First-principles data

K3NaCaC3N6 in R-3m, No. 166, temperature: 300
functional: Boltzmann equation in PET-MAD, on a structure that the potential relaxed and DFT didn't
relative weight of the Wigner coherence term in κ_lat at room temperature (BTE with an ML interatomic potential): 33.31 %
four-phonon scattering fraction for heat-carrying phonons at room temperature (BTE, MLIP): 27.2 %
thermal-conductivity-weighted median phonon mean free path at room temperature from the BTE with a machine-learning interatomic potential: 2.8 nm
aa component of the lattice thermal conductivity tensor at room temperature (phonon Boltzmann equation, ML interatomic potential): 1.26 W m⁻¹ K⁻¹
lattice thermal conductivity along the b axis at room temperature from the Boltzmann transport equation with a machine-learning potential: 1.26 W m⁻¹ K⁻¹
lattice thermal conductivity κ_L in the c direction at room temperature from the phonon BTE with a machine learning interatomic potential: 1.15 W m⁻¹ K⁻¹